RbK4F5, (110) film, about 11 Å thick ({321} on the underlying cubic axes) | HISS | valence band maximum below the vacuum level: 7.6 eV
GaB2P3(1 0 0) in Imm2, No. 44, film thickness 8.4 Å | DFT-PBEsol | valence band maximum below the vacuum level: 5.5 eV
ordered Si0.5Sn0.5(10-10) in P-3m1, No. 164, 14.7 Å thick hydrogen-passivated film | mTASK | valence band maximum below the vacuum level: 4.6 eV
orthorhombic antiperovskite Sr3SiO(1 0 0), film thickness 10.6 Å | hybrid DFT (HSE06) | valence band maximum below the vacuum level: 2.0 eV
GaPt2Ti2Sb(1 1 0) in I-42d, No. 122, film thickness 10.7 Å | TASK | valence band maximum below the vacuum level: 3.8 eV
Ra2GeO4(0 0 1) in I4/mmm, No. 139, film thickness 13.3 Å | HSE12s | valence band maximum below the vacuum level: 3.8 eV
CuF3, neutral Cu vacancy in a sheet, 32-atom cell | DFT-PBEsol | valence band maximum below the vacuum level: 9.5 eV
PdNa2H6(1 1 1) in Fm-3m, No. 225, film thickness 4.2 Å | r2SCAN+rVV10 | valence band maximum below the vacuum level: 5.9 eV